{"formula": "orthorhombic YMg7Ag5", "sg": "Imm2", "xc": "r2SCAN meta-GGA", "formation enthalpy [eV atom⁻¹]": -0.2}
{"formula": "Cs2NaInP2", "sg": "Ibam", "xc": "r2SCAN+rVV10", "density of states effective mass for electrons [m_0]": 0.71, "effective density of states in the conduction band at room temperature [cm^-3]": 1.5e+19, "splitting between the lowest and second-lowest conduction bands [eV]": 0.10, "hole effective mass mh* [m_0]": 1.2, "density-of-states mass md* for holes [m_0]": 1.6, "VB effective density of states at room temperature [cm^-3]": 5.2e+19}
{"formula": "orthorhombic CaYPtZn", "sg": "Amm2", "xc": "r2SCAN meta-GGA", "average volume per atom [Å3/atom]": 23}
{"formula": "monoclinic K3Sc2NpS6", "sg": "C2/m", "xc": "r2SCAN meta-GGA", "valence-band separation Ev1 − Ev2 within the VBM spin channel [eV]": 0.12}
{"formula": "monoclinic Au4Sn2Bi3", "sg": "C2/m", "xc": "r2SCAN+rVV10", "plasma energy [eV]": 6.93, "r.m.s. Fermi speed [×10⁵ m/s]": 10.0, "product of electrical resistivity ρ and carrier mean free path λ [×10⁻¹⁶ Ω m²]": 10.9, "minimum plasma frequency [eV]": 6.74, "largest principal plasma frequency [eV]": 7.04, "resistivity–mean free path product along the best axis [×10⁻¹⁶ Ω m²]": 10.1}
{"formula": "monoclinic Y2Ta3Ge4", "sg": "P2_1/c", "xc": "r2SCAN meta-GGA", "mean Bader charge on yttrium atoms [e]": 1.56, "mean Bader charge on tantalum atoms [e]": 0.76, "mean Bader charge on germanium atoms [e]": -1.35}
{"formula": "MgFe2SnO6", "sg": "R3", "xc": "r2SCAN+U", "Fe spin moment magnitude (with SOC) [Bohr magnetons]": 3.92}
{"formula": "TaNi5Rh2", "sg": "Pbam", "xc": "r2SCAN meta-GGA", "magnetization M [Bohr magnetons per atom]": 0.4}
{"formula": "NpO2(SO4)", "sg": "P21/c", "case": "237Np Mössbauer spectrum", "xc": "r2SCAN meta-GGA", "isomer shift (IS) at the Np site relative to NpAl2 [mm/s]": -43}
{"formula": "tetragonal Ta2NbRh", "sg": "P4/mmm", "xc": "r2SCAN meta-GGA", "ε′(633 nm)": -8.8, "Im(ε) at 633 nm": 27}
{"formula": "CaYCuGa", "sg": "F-43m", "xc": "r2SCAN meta-GGA", "electronic density of states at the Fermi level N(EF) [per eV per atom]": 0.61}
{"formula": "monoclinic AlTaS4", "sg": "P2/m", "xc": "r2SCAN+rVV10", "effective mass of electrons [m_0]": 0.26}
{"formula": "orthorhombic La2InGe2", "sg": "Pbam", "xc": "r2SCAN meta-GGA", "La-5d N(EF) per eV per La atom": 0.50, "La-4f N(EF) per eV per La atom": 0.067, "In-5s N(EF) per eV per In atom": 0.086, "In-5p N(EF) per eV per In atom": 0.24, "Ge-4s N(EF) per eV per Ge atom": 0.030, "Ge-4p N(EF) per eV per Ge atom": 0.14}
{"formula": "cubic WMnFeAl", "sg": "F-43m", "xc": "r2SCAN meta-GGA", "C11 [GPa]": 478, "C12 [GPa]": 160, "C44 [GPa]": 168}
{"formula": "C4H14F4N2O2V", "sg": "P-1", "xc": "r2SCAN+rVV10", "electron occupation of the 2p subshell per nitrogen atom": 3.1, "occupied N 2p band centre relative to the VBM [eV]": -8.31, "electron occupation of the 1s subshell per hydrogen atom": 0.5, "occupied H 1s band centre relative to the VBM [eV]": -7.23, "electron occupation of the 3d subshell per vanadium atom": 2.9, "occupied V 3d band centre relative to the VBM [eV]": -3.77}
{"formula": "tetragonal Sc2AgAl9", "sg": "P4/mmm", "xc": "r2SCAN meta-GGA", "imaginary part of the dielectric constant due to interband transitions at 3 eV": 18, "imaginary part of the dielectric constant due to interband transitions at 5 eV": 6.1}
{"formula": "cubic Sc3In", "sg": "Pm-3m", "xc": "r2SCAN meta-GGA", "electronic density of states at the Fermi level N(EF) [per eV per atom]": 0.60}
{"formula": "orthorhombic Na2LiBr3", "sg": "Immm", "xc": "r2SCAN+rVV10", "mean Bader charge on sodium atoms [e]": 0.87, "mean Bader charge on lithium atoms [e]": 0.92, "mean Bader charge on bromine atoms [e]": -0.89}
{"formula": "hexagonal CaLaPd4Ge2", "sg": "P-6m2", "xc": "r2SCAN meta-GGA", "modulus of rigidity (G) [GPa]": 30.3, "E [GPa]": 80.6, "Poisson's ratio σ": 0.33, "theoretical density [g/cm^3]": 7.74, "bulk modulus (K) [GPa]": 72.9, "universal anisotropy index A^U": 0.63}
{"formula": "Au8ZnGa2", "sg": "P-1", "xc": "r2SCAN meta-GGA", "electronic density of states at the Fermi level N(EF) [per eV per atom]": 0.22}
{"formula": "tetragonal AgAu5Zn4", "sg": "P4/mmm", "xc": "r2SCAN meta-GGA", "ρλ along the worst axis [×10⁻¹⁶ Ω m²]": 12.0}
{"formula": "tetragonal Ca2ScRh4As3", "sg": "P-4m2", "xc": "r2SCAN meta-GGA", "mean Bader charge on calcium atoms [e]": 1.40, "mean Bader charge on scandium atoms [e]": 1.51, "mean Bader charge on rhodium atoms [e]": -0.70, "mean Bader charge on arsenic atoms [e]": -0.51}
{"formula": "EuO2", "sg": "C2/m", "xc": "r2SCAN meta-GGA", "density of states effective mass for electrons [m_0]": 11, "effective density of states in the conduction band at room temperature [cm^-3]": 8.6e+20, "separation between the lowest conduction band and the next one of the same spin [eV]": 0.00, "hole effective mass mh* [m_0]": 11, "density-of-states mass md* for holes [m_0]": 8.3, "VB effective density of states at room temperature [cm^-3]": 6e+20}
{"formula": "cubic Ce6Mg23P", "sg": "Fm-3m", "xc": "r2SCAN meta-GGA", "relative change in magnetic moment per unit volumetric strain, (dM/M)/(dV/V)": 0.20, "bulk modulus (K) [GPa]": 39.9}
{"formula": "cubic NbMnIrAl", "sg": "F-43m", "xc": "r2SCAN meta-GGA", "C11 [GPa]": 407, "C12 [GPa]": 160, "C44 [GPa]": 133}
{"formula": "monoclinic MgMnP4O12", "sg": "C2/c", "xc": "r2SCAN+U shifted to the HSE06 gap", "direct-transition absorption onset at α = 1 × 10⁴ cm⁻¹ [eV]": 6.36, "calculated optical absorption onset relative to Eg [eV]": 0.54, "direct-transition absorption onset at α = 10 × 10⁴ cm⁻¹ [eV]": 8.39, "α_direct at λ = 589 nm [per μm]": 0.00, "ideal PCE at 0.5 μm absorber thickness (direct transitions only) [%]": 0.0}
{"formula": "Ca3AlO", "sg": "Pm-3m", "xc": "r2SCAN meta-GGA", "relative change in magnetic moment per unit volumetric strain, (dM/M)/(dV/V)": 0.36, "bulk modulus (K) [GPa]": 54.9}
{"formula": "LaNiO3", "sg": "R-3c", "xc": "r2SCAN+U", "electron occupation of the 5d subshell per lanthanum atom": 1.1, "occupied La 5d band center relative to the Fermi level [eV]": -3.20, "electron occupation of the 4f subshell per lanthanum atom": 0.2, "occupied La 4f band center relative to the Fermi level [eV]": -2.34, "electron occupation of the 3d subshell per nickel atom": 8.0, "occupied Ni 3d band center relative to the Fermi level [eV]": -3.81}
{"formula": "rhombohedral K2SnTeO6", "sg": "R3", "xc": "r2SCAN meta-GGA", "density of states effective mass for electrons [m_0]": 0.49, "effective density of states in the conduction band at room temperature [cm^-3]": 8.7e+18, "splitting between the lowest and second-lowest conduction bands [eV]": 3.04, "hole effective mass mh* [m_0]": 17, "density-of-states mass md* for holes [m_0]": 34, "VB effective density of states at room temperature [cm^-3]": 4.9e+21}
{"formula": "hexagonal Hf6CoSn2", "sg": "P-62m", "xc": "r2SCAN meta-GGA", "imaginary part of the dielectric constant due to interband transitions at 3 eV": 12, "imaginary part of the dielectric constant due to interband transitions at 5 eV": 10}
{"formula": "triclinic C14H15Cl2NS", "sg": "P-1", "xc": "r2SCAN+rVV10 shifted to the HSE06 gap", "index of refraction at 50° to the a-axis for a wavelength of 589 nm": 1.66, "refractive index for 589 nm light polarised at an angle of 51° to the b-axis": 1.84, "principal refractive index at 589 nm (axis inclined 36° to c)": 1.91}
{"formula": "tetragonal BaPd4BiP2", "sg": "P4/mmm", "xc": "r2SCAN meta-GGA", "plasma energy [eV]": 4.44, "r.m.s. Fermi speed [×10⁵ m/s]": 5.31, "product of electrical resistivity ρ and carrier mean free path λ [×10⁻¹⁶ Ω m²]": 13.8, "minimum plasma frequency [eV]": 1.58, "largest principal plasma frequency [eV]": 5.33, "resistivity–mean free path product along the best axis [×10⁻¹⁶ Ω m²]": 9.71}